First-principles data

Compound & Symmetry & Case & Method & Result \\
\hline
GaIn₃Se₂S₂ & #156 & at 3 GPa & PBE+D3(BJ) & change in volume -7.668 % \\
ZrSiC₂ & #160 & biaxial ε_∥ = +1.2%, (0001) plane & PBEsol & lattice constant a 3.323 Å; lattice constant c 16.76 Å; density 4.454 g/cm³; mean distance to the nearest neighbour 1.976 Å; shortest distance from C to its first shell of neighbours 1.893 Å; longest distance from C to its first shell of neighbours 2.118 Å \\
NiLi₂O₂F & #12 & - & r²SCAN & largest spin moment on one atom 0.860 μB \\
CoFeNi₂ & #25 & - & PBE & magnetic moment 1.37 μB/atom \\